When In2Bi in P63/mmc is calculated with DFT (PBEsol), the total magnetic moment per atom is 0.00 μ_B/atom. When orthorhombic Pd2AuBi in Pmma, no. 51 is calculated with r²SCAN+rVV10, the total magnetic moment per atom is 0.00 μ_B/atom. We ran r2SCAN meta-GGA on tetragonal TaFePt6 in P4/mmm, no. 123 and found that its total magnetic moment per atom is 0.00 μ_B/atom. We ran r2SCAN meta-GGA on Y2Si3O3N4 melilite and found that its total magnetic moment per atom is 0.00 μ_B/atom. When Cd2Ge2Sb3P in C2 is calculated with r²SCAN+rVV10, the total magnetic moment per atom is 0.00 μ_B/atom. When monoclinic CaGa2O4 in P21, no. 4 is calculated with r2SCAN meta-GGA, the total magnetic moment per atom is 0.00 μ_B/atom. We ran r2SCAN meta-GGA on rhombohedral Zr2PS in R3m, no. 160 and found that its total magnetic moment per atom is 0.00 μ_B/atom. We ran r2SCAN meta-GGA on Ba3Ta4O12 in Im-3m and found that its total magnetic moment per atom is 0.00 μ_B/atom. We ran r2SCAN meta-GGA on HfCuGe in I4/mmm and found that its total magnetic moment per atom is 0.00 μ_B/atom. We ran r2SCAN meta-GGA on tetragonal BeZnSi2P4 in I-4, no. 82 and found that its total magnetic moment per atom is 0.00 μ_B/atom. We ran r2SCAN meta-GGA on triclinic Ba3Al3N5 in P-1, no. 2 and found that its total magnetic moment per atom is 0.00 μ_B/atom. When orthorhombic InAl2N3 in Cmc21, no. 36 is calculated with r2SCAN meta-GGA, the total magnetic moment per atom is 0.00 μ_B/atom. When Nd2PdTe3 in Pnma is calculated with r²SCAN+rVV10 (remark: 4f moments left out), the total magnetic moment per atom is 0.00 μ_B/atom. We ran HSE06+D3 on trigonal Pb2Bi2Se5 in P-3m1, no. 164 and found that its total magnetic moment per atom is 0.00 μ_B/atom. When tetragonal TiBe12 in I4/mmm, no. 139 is calculated with r2SCAN meta-GGA, the total magnetic moment per atom is 0.00 μ_B/atom. We ran r2SCAN meta-GGA on Cu2SBr in I-42d and found that its total magnetic moment per atom is 0.00 μ_B/atom. We ran r2SCAN meta-GGA on tetragonal CaPt4Ga2 in P42/mnm, no. 136 and found that its total magnetic moment per atom is 0.00 μ_B/atom. We ran r2SCAN meta-GGA on cubic MnPd7 in Fm-3m, no. 225 and found that its total magnetic moment per atom is 0.81 μ_B/atom. When triclinic PrBi7Sn6O24 in P1, no. 1 is calculated with r2SCAN meta-GGA (remark: 4f moments left out), the total magnetic moment per atom is 0.00 μ_B/atom. We ran r2SCAN meta-GGA on full-Heusler Cu2MnIn and found that its total magnetic moment per atom is 1.00 μ_B/atom. Experiment gives it a saturation moment per atom of 0.988 μB (Heusler, 0 K). We ran r²SCAN+rVV10 on monoclinic LaSnSe3 in P21/c, no. 14 and found that its total magnetic moment per atom is 0.00 μ_B/atom. We ran HSE06+D3 on orthorhombic Te2SO7 in Pmn21, no. 31 and found that its total magnetic moment per atom is 0.00 μ_B/atom. We ran r2SCAN meta-GGA on ScNiGa in C2/m and found that its total magnetic moment per atom is 0.00 μ_B/atom. When tetragonal In2SnTe in P4/nmm, no. 129 is calculated with r2SCAN meta-GGA, the total magnetic moment per atom is 0.00 μ_B/atom.